DFT results

| formula | theory | remark | energy of interstitial or interstitialcy Cd above the most favourable Cd configuration there [eV] |
|---|---|---|---|
| diffusion of Cd along the fcc Cu Σ5 (210)[001] symmetric tilt GB | PBEsol | the same calculation in r2SCAN missed its lab check; may depend on the cell's width | 0.32 |